Simulation summary

* KGeAs (P6₃mc, #186), (112̄0) surface: r²SCAN+rVV10 surface energy per unit area 0.62 J/m2
* perovskite VMnO₃ (Pnma, #62), double counting: following, bands: r2scan, kelvin: 600, wavelength: 5000: r²SCAN+DMFT at 600 K with no U on the anions, paramagnetic, from the conductivity under 0.5 eV ħω_p (DMFT, σ(ω) integrated from 0 to 0.5 eV) 2.61 eV
* PtTe (R-3m): r²SCAN+D4, from the Fermi surface mean intraband plasma frequency 4.69 eV
* YCa₃O₄ (Pm3̄m, #221): r²SCAN, for the best-conducting or the mean polarisation threshold energy for interband transitions to give ε″ = 1 (most conductive or averaged polarisation) 1.10 eV, lowest plasmon energy for the electric field along the most conductive direction or averaged over directions 2.32 eV
* VSrO₃ (C222₁, #20): DFT-r2SCAN volumetric mass density 5.18 g/cm^3, decomposition energy ΔEd (compound minus competing phases) 56 meV/atom, cohesive energy of the solid 5.98 eV per atom, N(EF) 0.24 per eV per atom
* kyanite (Al₂SiO₅): DFT-HSE06 E_f -3.06 eV per atom; vs experiment: formation enthalpy = -617.4 kcal/mol (disthene (kyanite), 298 K)
* Bi8Te (Pnma), wavelength: 633, thickness: 10: r²SCAN+rVV10, for the best-conducting or the mean polarisation lowest plasmon energy for the electric field along the most conductive direction or averaged over directions 14.11 eV
* stannite Cu2CdSiTe4 (I-42m): r²SCAN+rVV10 max. principal κL (300 K, BTE, r2SCAN) 5.43 W/(m·K)
* linnaeite (tricobalt tetrasulfide): DFT-r2SCAN volumetric mass density 4.80 g/cm^3, decomposition energy ΔEd (compound minus competing phases) -43 meV/atom, cohesive energy of the solid 4.23 eV per atom; vs experiment: density = 4.86 g/cm³ (linneite, cubic)
* InTi3N2 (P63/mmc): DFT-r2SCAN electrical resistivity of a square nanowire 8 nm wide at 300 K (r2SCAN, with any SOC correction) 95.7 μΩ·cm, Drude relaxation time at 300 K (r2SCAN, with any spin-orbit correction) 8.0 fs, phonon-limited resistivity at 77 K from the Ziman formula (r2SCAN, including any spin-orbit correction) 5.57 μΩ·cm, Drude plasma energy at the r2SCAN level, with any correction for the spin-orbit interaction 2.82 eV, phonon-limited temperature coefficient of resistivity α (300 K) 0.449 % per K, resistivity along the most resistive direction divided by that along the least resistive (r²SCAN, any spin-orbit correction included) 1.04
* bismuth niobate (P2/c, #13): G0W0 with spin-orbit coupling calculated electronic band gap 3.34 eV; vs experiment: BiNbO4 (phase not stated): band gap = 2.6 eV
* LiHg2 (P6222), (11-24) surface: DFT-r2SCAN surface energy per unit area 0.46 J/m2
* Ga2GeTe (Pmn21), start: r²SCAN, carriers: holes: G₀W₀@r²SCAN, with spin-orbit coupling where it matters, averaged at 300 K, over all directions ⟨mh*⟩ (G₀W₀) 0.19 mₑ
* MgP₄Te (Pc, #7): r²SCAN+rVV10 E_f -0.31 eV per atom
* Hf₃ScC₄ (Pm3̄m, #221): DFT-PBEsol average volume per atom 12.2 Å³ per atom
* KInTe2 (I4/mcm): DD-RSH-CAM with spin-orbit coupling calculated electronic band gap 1.95 eV